Simulation summary

Formula & Case & Functional & Remark & Electrostatic potential step (vacuum above minus below) [V] \\
\hline
NbOI$_2$-type monolayer of TaOClI (Cl above, I below) & relaxed from a polar initial structure & HSE06 on r2SCAN+rVV10 geometries & not checked against measurements; it has no polar well & -1.039 \\